Calculated properties

Task: estimate the ωB97X-D3(BJ) result for gaseous ZrH2⁺ (doublet, cation of: zirconium dihydride).
Answer: energy of zero-point vibrations 0.266 eV

Task: estimate the ωB97X-D3(BJ) result for gaseous ZnMe(OMe)⁺ (doublet, cation of: methoxo(methyl)zinc).
Answer: energy of zero-point vibrations 2.026 eV